{"formula": "CuTaS2", "sg": "P63mc", "xc": "r2SCAN", "cell volume per atom [Å³ per atom]": 16}
{"formula": "Rb2HfF6", "sg": "P-3m1", "xc": "r2SCAN shifted to the HSE06 gap", "direct absorption edge (α = 1 μm⁻¹) [eV]": 9.75, "calculated offset of the absorption onset above the band gap [eV]": 0.22, "direct absorption edge (α = 10 μm⁻¹) [eV]": 9.94, "direct absorption coefficient at 589 nm [per μm]": 0.00, "theoretical maximum power conversion efficiency of a 0.5 μm thick solar cell from direct absorption [%]": 0.0}
{"formula": "Ca2Ga3Ir4Zn", "sg": "P-4m2", "case": "Mössbauer signal from 193Ir nuclei", "xc": "r2SCAN", "average isomer shift relative to Ir metal [mm/s]": 0.41}
{"formula": "C14H18Co2N2O14", "sg": "P-1", "xc": "r2SCAN+U+rVV10", "NV (300 K) [per cm³]": 7.8e+20, "energy separation to the next valence band of the same spin [eV]": 0.18}